Simulation summary

Within G0W0@r2SCAN, Pb2O3 in Pmn21 is found to have a computed band gap by G0W0 of 2.04 eV.